DFT results

Compound  System  Method  Remark  Binding energy (positive if bound) relative to interstitial H 4.2 Å into the amorphous HfO2 (Fermi level at mid-gap of Si) [eV]  Binding energy (positive if bound) relative to interstitial H 4.2 Å into the amorphous HfO2 (Fermi level at the CBM of Si) [eV]
O vacancy with added H near the interface of La-doped HfO2/SiO2 on Si(001)  0.2 Å into the amorphous HfO2 from interface 2, the first interface of SiO2 with HfO2  r2SCAN  one site in one model; includes a wider rearrangement of the stack; a lower structure may be missing; not checked against measurements  0.02  0.52